HfNbIn (I4mm), neutral In vacancy, 27-atom cell | GGA-PBEsol | DOS within ~0.4 eV of EF: 0.895 states/eV per atom
SnMn3C (Pm-3m, No. 221), germanium replacing carbon, sublattice concentration 1/8 | r²SCAN | DOS within ~0.4 eV of EF: 0.564 states/eV per atom | spin polarization ratio near the Fermi energy: -33.53 % | max. atomic spin moment ms: 3.591 Bohr magnetons
Sn4Rh (I41/acd, No. 142) | HISS (remark: doubtful) | DOS within ~0.4 eV of EF: 0.288 states/eV per atom
TiHf2GeO8 (P2/m, No. 10) | DD-RSH-CAM | calculated widest DOS gap near the Fermi level EF: 5.112 eV | calculated occupied-unoccupied gap: 5.112 eV
Cu2AgCo3 (P3m1, No. 156), (11-20)-oriented surface, d_slab = 3.8 Å | HSE (remark: doubtful: the run may have ended in a false, metastable or unconverged electronic or spin state) | max. atomic spin moment ms: 2.265 Bohr magnetons
MoSi2C3 (P63mc), neutral Si-on-Mo antisite, 48-atom cell | PBEsol+DMFT | maximum long-time d-shell magnetic moment in the paramagnetic phase: 0.249 Bohr magnetons | largest instantaneous d-shell magnetic moment: 1.752 Bohr magnetons
SnScMgN3 (P1, No. 1) | HSE | unit-cell parameter a: 8.057 Å | lattice parameter b: 8.058 Å | c lattice constant: 10.43 Å
AlNi6Ti5 (Immm, No. 71) | r2SCAN-L (remark: doubtful: it includes the strain energy of another functional's geometry) | heat of formation: -0.42 eV/atom
TiCr6P4 (P-6m2) | GGA-PBEsol | unit-cell parameter a: 7.016 Å | c lattice constant: 3.037 Å
Zn3NiSc (Pm-3m, No. 221), neutral zinc self-interstitial, supercell of 30 atoms | r²SCAN | maximum host-atom displacement: 0.225 Å
ZrI4 (C2/c, No. 15), neutral missing zirconium atom, supercell of 40 atoms | r2SCAN+rVV10 | calculated widest DOS gap near the Fermi level EF: 1.224 eV | calculated occupied-unoccupied gap: 1.224 eV
Ag2Y2SeSTe2 (Cm, No. 8) | HSE | calculated band-gap energy: 2.37 eV
ScCuHfS4 (Imma), P substituting for S (next to 1 Cu, 1 Hf and 2 Sc), 1 in 16 | rVV10 (remark: doubtful: it includes the strain energy of another functional's geometry) | ΔE_sub: 2.48 eV
Ti3TaC2N2 (R-3m) | SCAN+rVV10 | DOS within ~0.2 eV of EF: 0.350 states/eV per atom
Zn3CdO4 (I-42m, No. 121) | r²SCAN | hole eff. mass (directional harmonic avg.): 0.390 m_0
CoKCl3 (P63/mmc, No. 194) | GGA-PBEsol | elastic stiffness constant C44: -1.73 GPa | max. atomic spin moment ms: 2.449 Bohr magnetons
InCu2Ag2 (R-3m, No. 166), (10-11)-oriented surface, d_slab = 10.0 Å | r2SCAN+D4 (remark: doubtful: it includes the strain energy of another functional's geometry) | E_surf: 0.72 J/m^2
Sc2Al3Ge2 (C2/m), (100) surface, 14.4 Å film | HISS (remark: doubtful: it includes the strain energy of another functional's geometry) | E_surf: 1.29 J/m^2
La4Al3GaO12 (P-1) | HSE | heat of formation: -3.28 eV/atom
Ni5Ru2Ge2Si2 (P3m1, No. 156), platinum replacing nickel (next to 1 Ge, 3 Ni, 6 Ru and 4 Si), sublattice concentration 1/15 | HSE | DOS within ~0.4 eV of EF: 0.307 states/eV per atom
GaInZn2MgO6 (Pm, No. 6) | MACE-MPA-0+D3(BJ) (machine-learned potential) | heat of formation: -1.93 eV/atom
Zn8PdZr3 (Cm, No. 8), neutral missing zirconium atom (next to 3 Pd, 12 Zn and 1 Zr), supercell of 36 atoms | GGA-PBEsol | DOS within ~0.4 eV of EF: 0.604 states/eV per atom
CaSrI4 (P2/m, No. 10), sheet, 2-layer | HSE06+D3 | calculated lowest direct band-gap energy E_dir: 5.015 eV | hole eff. mass (directional harmonic avg.): 3.315 m_0
AlMo4Nb5 (P4/mmm, No. 123), neutral interstitial hydrogen, supercell of 40 atoms | GGA-PBEsol | DOS within ~0.4 eV of EF: 0.647 states/eV per atom
Mn2Ge (P63/mmc, No. 194), (10-10)-oriented surface, d_slab = 14.2 Å | LDA | calculated band-gap energy: 0.00 eV
Pt3Ti3Ge2Si (Imm2, No. 44), neutral antisite germanium on the titanium sublattice (site 1 of 2), supercell of 36 atoms | HSE | calculated widest DOS gap near the Fermi level EF: 0.822 eV | calculated occupied-unoccupied gap: 0.822 eV
IrTi2Si2 (P4/mbm, No. 127), (100)-oriented surface, d_slab = 12.2 Å | LDA (remark: doubtful: it includes the strain energy of another functional's geometry) | E_surf: 2.57 J/m^2
NbTaHf2Ge2 (Immm, No. 71), scandium replacing hafnium, sublattice concentration 1/10 | HSE | DOS within ~0.4 eV of EF: 0.396 states/eV per atom
AgPd2Se4 (Fd-3m, No. 227), neutral antisite silver on the selenium sublattice, 56 atoms per supercell, pure elements as reference | optB86b-vdW (remark: doubtful: it includes the strain energy of another functional's geometry) | energy of formation: 1.28 eV
AlGaInScO6 (R3, No. 146) | r²SCAN | heat of formation: -2.70 eV/atom
FeSrB (P4/nmm, No. 129), (100)-oriented surface, d_slab = 9.2 Å | HSEsol (remark: doubtful) | work function: 2.85 eV
Au3Ca2Sr (P4/mmm, No. 123), (101)-oriented surface, d_slab = 6.9 Å | rev-vdW-DF2 | work function: 3.30 eV